DFT results

crystal  symmetry  system  method  remark  formation enthalpy [eV atom⁻¹]  experiment
GeTeSe  P1  -  r²SCAN+rVV10  -  -0.10  -
Zn<sub>0.938</sub>Pt<sub>0.062</sub>O  P6<sub>3</sub>mc  randomly substituted solid solution  r²SCAN  The cell didn't keep the structure that is given, since its atoms moved up to 1.2 Å from their sites, so its values are those of a distorted form  -1.50  -
Ru<sub>0.5</sub>Ni<sub>0.5</sub>Si  P2<sub>1</sub>3  randomly substituted solid solution  r²SCAN  Its Ni was calculated without spin, though such an ion may have a moment. In our three tests the state with spin was the lower, so these values may be a wrong state's  -0.57  -
rock-salt CdSe  -  -  r²SCAN  -  -0.66  CdSe (wurtzite, P63mc): formation enthalpy = -34.6 kcal/mol, or -0.75 eV/atom (298 K)
NiPdP  P-62m  -  r²SCAN  -  -0.47  -
ordered Hg<sub>0.5</sub>Cd<sub>0.5</sub>Te  Cm  -  r²SCAN+rVV10  -  -0.33  -
Sc<sub>0.246</sub>Y<sub>0.754</sub>N  Fm-3m  randomly substituted solid solution  r²SCAN  -  -1.97  -
Co<sub>0.746</sub>Al<sub>0.254</sub>  Fm-3m  randomly substituted solid solution  r²SCAN  -  -0.12  -
CuGaS0.208Se1.792  I-42d  random alloy  r²SCAN  -  -0.59  -
Ca<sub>2</sub>CuFeO<sub>3</sub>Se  P4/nmm  -  r²SCAN  -  -2.07  -
In0.244Al0.756Sb  F-43m  random alloy  r²SCAN+rVV10  -  -0.22  -
MnRhBi<sub>3</sub>  Cmmm  -  r²SCAN+rVV10  -  -0.16  -